At the HSE06@PBE level, a film, in (110) orientation, of InP (t ≈ 10 Å, outermost P atoms replaced with As) shows a calculated VBM–CBM gap of 1.53 eV. At the r2SCAN+rVV10 level, a sheet of In2SeS (Cm) (2 layers) shows a calculated VBM–CBM gap of 1.66 eV. At the PBEsol level, triclinic Na10In2Se3S5 (P1, no. 1) shows a m_h* (harmonic average over directions) of 0.583 mₑ and an energy relative to the composition-weighted average of Na5InS4 and Na5InSe4 in their P21/m forms of 0.819 meV per atom. At the vdW-DF level, Cl substituting for O in MnO (R-3m) (1 in 14) (remark: doubtful: it includes the strain energy of another functional's geometry) shows a substitution energy E_sub of 3.59 eV. According to r2SCAN+D3(BJ), a neutral Sn vacancy (site 1 of 2) in MgSn3O4 (Pmm2) (32-atom cell, from the pure elements) has a formation energy of 3.02 eV. At the PBE level, the (110) surface of CoNiSi4 (I41/amd) (7.6 Å film) shows a work function of 4.96 eV. When AlN (P63mc) is measured, the ionisation energy is 9.5 eV (air-exposed epitaxial film, unchanged after sputter and anneal, synchrotron ARUPS). According to HSE06@PBE, the (110) surface of AlN (F-43m) (7.7 Å film) has a VBM depth below vacuum of 6.36 eV. At the MS2 level, NiAs-type VP(10-10) surface (P63/mmc, no. 194) (film 5.4 angstroms in thickness) shows a density of electronic states g(E) within roughly 0.2 eV on either side of the Fermi level of 0.887 states/eV per atom.